First-principles data

When Ag$_{5}$In$_{2}$O$_{6}$ (P$\bar{3}$1m, trigonal) is calculated with r2SCAN, with independent particles, the 365 nm k value of the film is 0.65 and the film RI at 365 nm is 2.48. We ran r2SCAN, with independent particles on AlBW MAB phase and found that its 365 nm k value of the film is 2.42 and its film RI at 365 nm is 4.13. We ran r2SCAN+rVV10, with independent particles on Ba$_{4}$InO (Cmcm, orthorhombic) and found that its 365 nm k value of the film is 1.87 and its film RI at 365 nm is 1.60.